First-principles data

Calculations on gaseous Si(OMe)3(dmp) (name: (3-dimethylaminopropyl)trimethoxysilane) with G0W0@ωB97X-D3(BJ)//ωB97X-D3(BJ) yield a binding energy of occupied level 19 (counted from the highest, with levels of like energy grouped) of 15.8 eV, a binding energy of occupied level 20 (counted from the highest, with levels of like energy grouped) of 16.2 eV, a binding energy of occupied level 21 (counted from the highest, with levels of like energy grouped) of 16.4 eV, a binding energy of occupied level 22 (counted from the highest, with levels of like energy grouped) of 17.6 eV and a binding energy of occupied level 23 (counted from the highest, with levels of like energy grouped) of 18.8 eV.

Calculations on polar orthorhombic (Pca21) Hf0.5Zr0.5O2 with Sc on 9.38% of the cation sites and P on 9.38% of the cation sites (stress-free, one quasi-random Hf13Zr13Sc3P3O64 cell, single domain, axis 1 the long one and 3 along the polarization as counted from fluorite) with hybrid DFT (HSE06) (remark: not checked against measurements) yield a piezoelectric constant d33 of 2.7 pm/V, a piezoelectric constant d31 of -3.3 pm/V, a piezoelectric constant d32 of -3.6 pm/V, a piezoelectric constant d15 of 0.7 pm/V, a piezoelectric constant d24 of 11.0 pm/V and a piezoelectric constant d33,f of a clamped film (along c) of 0.19 pm/V.

Calculations on the reaction NH3* → NH2* + H* on Ir(111) precovered with 7.8 CO per nm² (1.03 nm² cell) with r2SCAN+rVV10//rev-vdW-DF2 (remark: the same calculation in rev-vdW-DF2 missed its lab check on clean surfaces' barriers; the layer rearranges into a higher form than its reference, and a lower one may exist) yield an activation barrier from the adsorbed reactant of 1.50 eV, a reverse activation barrier from the separately adsorbed products of 1.14 eV, an energy of the transition state relative to the gas-phase reactant of 0.37 eV and an energy of the transition state less that on the clean surface, both relative to the gas of 0.44 eV.

With r2SCAN on HSE06 geometries, we obtain for the complex formed by Al-site Hf and Al-site Li in w-aluminum nitride (defect charge +1, total spin 1, approximate point group Cs) a net spin on all the Al atoms of 0.00 electrons, a net spin on all the Hf atoms of 0.00 electrons, a net spin on all the Li atoms of 0.08 electrons and a net spin on all the N atoms of 1.92 electrons.

Calculations on an extra hydrogen atom in an interstitial position near the boundary between Al2O3 (amorphous) and MoS2 (monolayer) (amorphous Al2O3 layer, 0.4 Å away from interface 1, bonded to 1 oxygen when the charge is +1 and to 1 sulfur when it is -1) with r2SCAN+rVV10 (remark: one site in one model; one charge is only metastable; the same calculation in HSE06 missed its lab check) yield a transition level above valence band of monolayer MoS2 (+1/-1) of 2.39 eV.

With rev-vdW-DF2, we obtain for Si3H8* dissociation to SiH3SiHSiH3* + H* on the (112) face of Si-terminated tetragonal WSi2 carrying 9.6 CO per nm² (simulation cell of 1.24 nm² in the surface plane) (remark: the layer has a lower arrangement that the search missed; the surface itself rearranges; counts from the reactant's rearranged layer; the top may be too high, as its layer is in a higher form than the reactant's; the search may have missed a lower arrangement of the layer; may include a further rebuilding of the surface; the layer is metastable) a Si-H distance in the transition state (breaking bond) of 1.76 Å, a magnitude of the transition state's imaginary frequency (rigid slab) of 548 cm-1, a net Bader charge on the adsorbate in the transition state of 0.15 e and a zero-point correction to the forward barrier of -0.10 eV.

With PBEsol on HSE06 geometries, we obtain for the complex formed by Hf-site Ga and a H interstitial in ordered Hf0.5Zr0.5O2 (Pc, #7) (polar orthorhombic phase, Hf and Zr in alternate (001) planes, charge -1, spin 1/2, about C1 symmetry, nucleus: O with 1 H at 1.02 Å, 2 Zr at 2.17 to 2.29 Å and 1 Hf at 2.19 Å, 2.91 Å from the atom with the most spin) (remark: this charge is never the stable one) an isotropic ¹⁷O hyperfine coupling a of -61.7 MHz, an axial ¹⁷O hyperfine coupling b (A∥ = a + 2b) of -11.8 MHz, a quadrupole coupling eQVzz/h of ¹⁷O of -4.99 MHz and a net spin on the atom (in its Voronoi cell) of 0.075 electrons.

Calculations on the complex formed by Ga-site Mn and a Ga vacancy defect in hexagonal gallium(III) nitride (defect charge -3, total spin 2, approximate point group Cs) with DD-PBE0 on HSE06 geometries (remark: may be spin-contaminated) yield a net spin on all the Ga atoms of 0.12 electrons, a net spin on all the Mn atoms of 3.91 electrons and a net spin on all the N atoms of -0.03 electrons.